[DFT-PBEsol] TiMo₇N₈ in #187: density of states within about 0.4 eV of the Fermi level = 0.409 states/eV per atom, shear modulus (Hill average) = 230.2 GPa, Young's modulus (Hill average) = 571.4 GPa, elastic constant C11 = 630.5 GPa, elastic constant C12 = 210.2 GPa, elastic constant C13 = 215.3 GPa
[BLYP] La₃LuCo₂Sn₅ in #8 (remark: doubtful: it includes the strain energy of another functional's geometry): energy of mixing from Lu4Co2Sn5 and La4Co2Sn5 in the C2/m structure = 16.52 meV/atom
[DFT-r2SCAN] MgCd₂Hg₂Te₅ in #8: lattice constant a = 15.34 Å, lattice constant b = 4.639 Å, lattice constant c = 11.33 Å
[DFT-HSE06] KBa₃Nb₄O₁₂ in #123, neutral missing barium atom (site 3 of 3), relative to the pure elements, supercell of 40 atoms (remark: doubtful: it includes the strain energy of another functional's geometry): formation energy = 3.16 eV
[AM05] CaAlSiH(112̄0) in #156, thickness t = 10.3 Å: calculated smallest direct gap = 0.729 eV
[DFT-HSE06] MgHg₂S₃ in #44: calculated widest gap near the Fermi level = 1.507 eV, calculated gap between filled and empty levels = 1.507 eV
[SG4] Hf₅In₂ in #2, zinc on the indium site, 1 out of 8: density of states within about 0.4 eV of the Fermi level = 0.944 states/eV per atom
[r²SCAN+SOC] Zr₃Nb₅C₄N₄ in #1, neutral missing zirconium atom (next to 4 C and 2 N), relative to the pure elements, supercell of 32 atoms (remark: doubtful: it includes the strain energy of another functional's geometry): formation energy = 5.21 eV
[AM05] TiMo3 in Fm-3m, Ta substituting for Ti, 1 in 8: density of states within about 0.4 eV of the Fermi level = 0.782 states/eV per atom
[r²SCAN+D3(BJ)] Ta₄MoSe₁₀ in #8, bismuth on the tantalum site (site 3 of 4), 1 out of 12: density of states within about 0.4 eV of the Fermi level = 0.474 states/eV per atom
[DFT-PBEsol] NbNi₂ in #139: elastic constant C13 = 152.7 GPa, elastic constant C33 = 400.2 GPa, elastic constant C44 = 79.69 GPa, Poisson's ratio (Hill average) = 0.362
[PET-OMat-S+D3(BJ) (machine-learned potential)] CaMgGe(001) in #62, thickness t = 8.3 Å: surface energy = 1.06 J/m²